DFT results

HSE06 predicts that niobium substituting for hafnium next to tin substituting for hafnium (Nb_Hf–Sn_Hf) in monoclinic hafnia has a metastable (0/−) defect level above the top of the valence band of 4.56 eV, a metastable (0/−) defect level below the bottom of the conduction band of 1.13 eV, a metastable (−/2−) defect level above the top of the valence band of 4.42 eV and a metastable (−/2−) defect level below the bottom of the conduction band of 1.26 eV.